CsKSnF₆ (space group P3m1) / r2SCANh (remark: doubtful: it includes the strain energy of another functional's geometry) / K₂SnF₆–Cs₂SnF₆ mixing energy (P3̄m1 endmembers as reference): 19.07 meV per atom